Computed values

- molybdenum (Mo) (space group Im3̄m), random distribution of Re on the Mo sublattice, 6.0 per 100 lattice sites: DFT (PBEsol) smallest nearest-neighbour separation between rhenium atoms 2.70 angstrom, shortest Re–Mo distance 2.69 angstrom, smallest nearest-neighbour separation between molybdenum atoms 2.68 angstrom